First-principles data

When wurtzite AlN with B on 8.33% of the cation sites, with the dopants filling whole columns along c (stress-free, Al44B4N48 cell) is calculated with HSE06 hybrid DFT (remark: the same calculation in r2SCAN+rVV10 missed its lab check), the optical permittivity perpendicular to c is 4.20 and the optical permittivity along c is 4.37.
When the gas-phase dissociation SiH2F(NsBu2) → SiH2(NsBu2) + F is calculated with B2GP-PLYP-D3(BJ)//ωB97X-D3(BJ) (remark: not checked against measurements), the bond dissociation energy at 0 K is 6.62 eV.
When the interface between bcc W(110) and CsCl-structured RuAl(110) (bottom-to-top order, 11:6 surface-cell match, maximum strain 0.9%, 9° twist between close-packed rows of successive crystals) is calculated with DFT (PBEsol) (remark: the same calculation in r2SCAN missed its lab check; an idealized interface), the work of adhesion (between the lower W and the upper RuAl) is 5.01 J/m².
We ran r2SCAN+rVV10 on an antiparallel bilayer of PtSe2 on HfSe2 in AbC AcB stacking (sites lettered from the bottom, anions in capitals, strained to a common lattice) (remark: not checked against measurements) and found that its valence band maximum relative to the vacuum above (at Γ) is -5.850 eV, its share of the valence band maximum on layer 1 from the bottom is 94 %, its share of the valence band maximum on layer 2 from the bottom is 6 %, its conduction band minimum relative to the vacuum above (at M) is -5.044 eV, its share of the conduction band minimum on layer 1 from the bottom is 99 % and its share of the conduction band minimum on layer 2 from the bottom is 1 %.
When tetragonal P42/nmc ZrO₂ with La substituting 3.12% of the cation sites and F substituting 1.56% of the anion sites (zero stress, one Zr₃₁LaO₆₃F special quasirandom structure (SQS)) is calculated with r2SCAN+rVV10 (remark: not checked against measurements), the shortest edge of the pseudocubic cell is 5.103 Å, the middle edge of the pseudocubic cell is 5.105 Å and the longest edge of the pseudocubic cell is 5.222 Å.
When the reaction O-H* + TaCl5 → O-TaCl4* + HCl (first ligand exchange) on m-HfO₂(001) surface hydroxylated with 7.6 bridge-bonded OH per nm² (cell cross-section 1.06 nm² parallel to the surface) is calculated with transition-state theory on rev-vdW-DF2//r2SCAN+rVV10 (remark: r2SCAN+rVV10 missed its lab check on barriers; a lower path may exist), the log10 of the rate constant of crossing the barrier in s⁻¹ (from the adsorbed state, 100 °C) is 5.4, the log10 of the rate constant of crossing the barrier in s⁻¹ (from the adsorbed state, 200 °C) is 6.9, the log10 of the rate constant of crossing the barrier in s⁻¹ (from the adsorbed state, 300 °C) is 7.9 and the log10 of the rate constant of crossing the barrier in s⁻¹ (from the adsorbed state, 400 °C) is 8.7.
When a cyclo[CH₂CH₂CH₂CH₂CH₂CH₂] ring adsorbed on the Si-terminated TiSi₂(111) surface (C54 structure) is calculated with optB88-vdW//rev-vdW-DF2 (remark: the same calculation in rev-vdW-DF2 missed its lab check), the adsorption energy (negative if bound) is -0.54 eV and the formation energy (against CH4(g) and H2(g)) is 3.29 eV.
When CH₂N(CH₂)NH₂/Cu(111) is calculated with optB88-vdW//rev-vdW-DF2 (remark: the same calculation in rev-vdW-DF2 missed its lab check), the formation energy (against CH4(g), NH3(g) and H2(g)) is 3.90 eV.
We ran B2GP-PLYP-D3(BJ)//ωB97X-D3(BJ) on the gas-phase dissociation ZnEt(nBu) → ZnEt + nBu (remark: not checked against measurements) and found that its bond dissociation energy at 0 K is 2.81 eV.
We ran r2SCAN meta-GGA on a freestanding 1.06-nm-thick (110)-oriented thin film of IrAl [Pm3̄m] (5 monolayers, 300 K, transport along [001], projected onto atomic spheres) and found that its share of the ballistic conductance (layer 1 from the top, Al/Ir) is 25.7 %, its share of the ballistic conductance (layer 2 from the top, Al/Ir) is 17.2 % and its share of the ballistic conductance (layer 3 from the top, Al/Ir) is 14.2 %.
We ran DD-r2SCAN on the point defect Ni(In) in bixbyite In₂O₃ [Ia3̄] (energetically preferred configuration in each charge state) (remark: not checked against measurements) and found that its lowest principal value of the elastic dipole (positive if it expands the crystal) (charge +1, Fermi level at the valence band top) is -16.0 eV, its middle principal value of the elastic dipole (positive if it expands the crystal) (charge +1, Fermi level at the valence band top) is -16.0 eV and its highest principal value of the elastic dipole (positive if it expands the crystal) (charge +1, Fermi level at the valence band top) is -11.8 eV.
We ran a mean-field microkinetic model on optB88-vdW//rev-vdW-DF2 (worse than guessing on published processes) on thermal ALD of Ru on Ru(0001) from Ru(trimethylenemethane)(CO)₃, followed by N₂H₄ (doses: 10 Pa for 2 s then 100 Pa for 10 s, with 5 s purges, tmm: trimethylenemethane) (remark: this model missed its lab check; the model has no sink for the precursor's carbon, so any that stays limits growth; unlimited, CVD-like growth from an endless supply of gas, with solid C favoured; the precursor alone deposits more if its residues can form a compound) and found that its net Ru growth per cycle (400 °C) is 6.6 atoms/nm².
When the gas-phase dissociative electron attachment e⁻ + AsO → As⁻ + O is calculated with CCSD(T)//ωB97X-D3(BJ) (remark: not checked against measurements), the thermochemical threshold energy at 0 K is 4.12 eV.
When the aqueous-phase reaction of two molecules of HF with the Si model cluster Si(SiH₃)₂(OH)-SiH₃ that breaks the Si–Si bond (associative route in 1 M pre-associated etchant with 3 extra explicit solvent waters) is calculated with LC-ωPBE-D3(BJ)/SMD//B3LYP-D4 (remark: this method missed its lab check; in ωB97M-V/SMD it lies below a neighboring minimum, so is no barrier from that side), the Gibbs energy of the third transition state relative to the separated reactants (2 H transfers, 25 °C) is 102.3 kJ/mol.
We ran r2SCAN+rVV10 on the point defect Cu(As) in monoclinic As₂Se₃ [P2₁/c] (4e position, CN = 3 (Se), average neighbour distance 2.43 Å) (remark: the spin is unsure) and found that its unpaired electrons (charge +2) is 0.0, its unpaired electrons (charge 0) is 0.0, its unpaired electrons (charge -1) is 1 and its unpaired electrons (charge -2) is 0.0.
We ran B3LYP-D4/C-PCM with no outer waters on Al(SO₄)₂(H₂O)₄⁻ (aq) (octahedral, singlet, ligand bound by 2 sulfuryl O; ligand, in any protonation state: sulfate) and found that its bond length from Al to the ligand's sulfuryl O is 1.858 Å, its shortest bond length from Al to water is 1.937 Å and its longest bond length from Al to water is 1.942 Å.
When the V(O)–Hᵢ center in ordered Hf₀.₅Zr₀.₅O₂ [Pc] (C1-symmetry defect of charge -1 at a 4-fold coordinated oxygen site, polar orthorhombic structure with alternating (001) layers of hafnium and zirconium) is calculated with HSE06 at r2SCAN's lattice, the bond length H-Hf (at the defect) is 1.992 Å.
When the C(O)–Ge(Ga) center in beta-Ga₂O₃ [C2/m] (charge -1, at a 4-fold site of O and a 4-fold site of Ga, Cs symmetry, local vibrational mode: the only one, mainly a stretch of Ge-C) is calculated with PBEsol at r2SCAN's lattice (remark: its lab check passed, but had no case like this), the harmonic wavenumber is 926 cm-1.
When the reaction GeH4(g) → GeH3* + H* (dissociative adsorption) at the two atoms of one dimer (bare Si and bare Si) on adsorbate-free 2×1-reconstructed Si(001) surface in a 4-dimer simulation cell (cell cross-section 1.18 nm² parallel to the surface) is calculated with r2SCAN+rVV10 (remark: this method missed its lab check on barriers), the activation barrier (from the adsorbed state) is 0.35 eV, the transition-state energy (relative to the separated reactants) is -0.13 eV, the reverse barrier is 2.24 eV and the overall barrier (largest rise from any state to a later one) is 0.35 eV.
When the gas-phase protolysis RhCp(CO)2 + HI → RhI(CO)2 + CpH is calculated with PBE0-D3(BJ)//ωB97X-D3(BJ) (remark: the same calculation in ωB97M-V missed its lab check on transition metals' reaction enthalpies), the reaction enthalpy at 298 K is 64.7 kJ/mol.
We ran CCSD(T)//ωB97X-D3(BJ) on Al(CH₃)₂Cl + HCl → Al(CH₃)Cl₂ + CH₄ (gas-phase protonolysis) and found that its reaction enthalpy at 298 K is -158.0 kJ/mol.
When an O atom (bonded to 1 In and 2 Ga at 1.84 to 2.12 Å) in amorphous InGaZnO₄ (a-InGaZnO₄) (no defects, quench #8) is calculated with r2SCAN with semicore states (remark: such values missed their lab check; a learned potential made the glass), the quadrupole coupling C_Q of ¹⁷O is -4.03 MHz.
We ran r2SCAN+rVV10//rev-vdW-DF2 on the decomposition of surface-bound SiH₂I₂ to surface-bound SiHI₂ and hydrogen adatom on Mo(321) (remark: the same calculation in rev-vdW-DF2 missed its lab check; it probably has a faster way to split; only an estimate, as no saddle converged; a reactant or product has no intact minimum) and found that its energy of the transition state relative to the gas-phase reactant is -1.42 eV.
We ran rev-vdW-DF2//r2SCAN+rVV10 on the reaction O-H* + Ru(acac)2(CO)2 → O-Ru(acac)(CO)2* + Hacac (Ru(acac)2(CO)2 = bis(acetylacetonato)dicarbonylruthenium) at a full inhibitor layer of bis(dimethylamino)dimethylsilane (bound by SiMe2(NMe2)2 + H* → SiC4H12N* + C2H7N; 2.1 per nm²) on amorphous SiO₂ with 4.1 OH per 100 Å² of surface (cell footprint 1.45 nm²) (remark: not checked against measurements; one patch of a glass that a learned potential made; the slab has a lower form) and found that its reaction energy (from the separated reactants to the adsorbed products) is 0.72 eV and its reaction energy (from the separated reactants to the separated products) is 1.69 eV.